First-principles data

| Compound | Case | Functional | Remark | Energy relative to AcB CaB stacking [meV per unit cell] | Vertical distance between the nearest atomic planes of adjacent layers [Å] | Electrostatic potential offset between vacuum plateaus (top minus bottom) [mV] |
|---|---|---|---|---|---|---|
| bilayer of HfSSe (S-Hf-Se from the bottom) on HfSSe (Se-Hf-S from the bottom) with its upper layer shifted 5/12 of the cell's long diagonal from AcB BcA stacking | sites lettered from the bottom, anions in capitals, AcB CaB is at 1/3 | r2SCAN+rVV10 | not checked against measurements | 6.87 | 3.139 | -10.5 |
| bilayer of ZrSSe (S-Zr-Se from the bottom) on ZrSSe (Se-Zr-S from the bottom) with its upper layer shifted 5/12 of the cell's long diagonal from AcB BcA stacking | sites lettered from the bottom, anions in capitals, AcB CaB is at 1/3 | r2SCAN+rVV10 | not checked against measurements | 6.89 | 3.113 | -6.2 |